MS0 predicts that an atomically thin sheet of orthorhombic MoTaS3Se (space group Pmc21, no. 26) (1 ML) (remark: doubtful: it includes the strain energy of another functional's geometry) has a ΔEf of -0.9 eV per atom.
rev-vdW-DF2 predicts that monoclinic CuCl4 (space group C2/m, no. 12) has a ΔEf of -0.4 eV per atom.
HSE06 predicts that tetragonal NiPd2CoMn4 (space group I4/mmm, no. 139) (remark: doubtful: it includes the strain energy of another functional's geometry) has a ΔEf of -0.4 eV per atom.
PET-OMat-S (machine-learned potential) gives tetragonal CoRh (space group P4/mmm, no. 123) a ΔEf of 0.1 eV per atom.
SG4 predicts that monoclinic Sc4SbTe4 (space group C2/m, no. 12) (remark: doubtful: it includes the strain energy of another functional's geometry) has a ΔEf of -1.2 eV per atom.
HSE06 gives Mn2Fe4CoNi5 (space group Pmm2) (remark: doubtful: it includes the strain energy of another functional's geometry) a ΔEf of 0.0 eV per atom.
r2SCAN+SOC gives orthorhombic ordered In0.8Al0.2P0.2Sb0.8 (space group Imm2, no. 44) (remark: doubtful: it includes the strain energy of another functional's geometry) a ΔEf of -0.3 eV per atom.
HSE06 gives hexagonal ordered Sn0.5Si0.25Ge0.25 (space group P63mc, no. 186) (remark: doubtful: it includes the strain energy of another functional's geometry) a ΔEf of 0.1 eV per atom.
MACE-MPA-0+D3(BJ) (machine-learned potential) predicts that orthorhombic ordered Cs0.5Li0.5CuBr2 (space group I222, no. 23) has a ΔEf of -1.1 eV per atom.
PET-OMat-S (machine-learned potential) gives monoclinic MoTi3Hf2Si4 (space group Pm, no. 6) a ΔEf of -0.7 eV per atom.
PET-OMAD-S (machine-learned potential) predicts that monoclinic ordered CdGeAs0.75P1.25 (space group Cm, no. 8) has a ΔEf of 0.0 eV per atom.
HSE06 predicts that cubic RhLiNaKH6 (space group F-43m, no. 216) has a ΔEf of -0.4 eV per atom.
r2SCAN predicts that tetragonal Cu3NiPt2 (space group I41/amd, no. 141) has a ΔEf of -0.1 eV per atom.
HSE06 gives monoclinic Pd5AgPt2Mg4 (space group C2/m, no. 12) (remark: doubtful: it includes the strain energy of another functional's geometry) a ΔEf of -0.7 eV per atom.
PET-OMAD-S (machine-learned potential) gives cubic Zn2AuTi (space group Fm-3m, no. 225) a ΔEf of -0.3 eV per atom.
MACE-MPA-0 (machine-learned potential) gives monoclinic Lu2Ge2O7 (space group C2/m, no. 12) a ΔEf of -2.8 eV per atom.
PBEsol predicts that monoclinic GaKSe2 (space group C2/c, no. 15) has a ΔEf of -0.9 eV per atom.
PBEsol gives orthorhombic In5Rh2Ba (space group Immm, no. 71) a ΔEf of -0.4 eV per atom.
r2SCAN gives tetragonal MoTi2Sb (space group P4/mmm, no. 123) a ΔEf of -0.4 eV per atom.
HSE06 gives orthorhombic CoNb (space group Pnma, no. 62) (remark: doubtful: it includes the strain energy of another functional's geometry) a ΔEf of 0.1 eV per atom.
r2SCAN+SOC predicts that Sr2MgBi2 (space group Cmc21) (remark: doubtful: it includes the strain energy of another functional's geometry) has a ΔEf of -0.9 eV per atom.
PBEsol gives La5Au (space group P4/mmm) a ΔEf of -0.2 eV per atom.
LDA predicts that an atomically thin sheet of monoclinic AlInS3 (space group C2/m, no. 12) (1 ML) has a ΔEf of -0.8 eV per atom.
LDA gives orthorhombic PtNa2S2 (space group Immm, no. 71) (remark: doubtful: it includes the strain energy of another functional's geometry) a ΔEf of -0.9 eV per atom.
r2SCAN gives monoclinic Ir2VTe4Se2 (space group Cm, no. 8) a ΔEf of -0.4 eV per atom.
SevenNet-l3i5 (machine-learned potential) gives NbMo2 (space group I4/mmm) a ΔEf of -0.1 eV per atom.
SevenNet-0 (machine-learned potential) gives hexagonal NiPdCo2 (space group P-6m2, no. 187) a ΔEf of 0.1 eV per atom.
PBEsol gives MgGaAlO4 (space group Imma) a ΔEf of -2.7 eV per atom.
r2SCAN gives TaMoSi (space group Ima2) a ΔEf of -0.5 eV per atom.
r2SCAN+SOC gives rhombohedral In7Mg2Ba3 (space group R-3m, no. 166) (remark: doubtful: it includes the strain energy of another functional's geometry) a ΔEf of -0.5 eV per atom.
HSE06 gives trigonal Ga2BP3 (space group P3m1, no. 156) a ΔEf of -0.3 eV per atom.
AM05 predicts that CuMnNiGeO6 (space group R3) (remark: not the ground state; doubtful: it includes the strain energy of another functional's geometry) has a ΔEf of -1.2 eV per atom.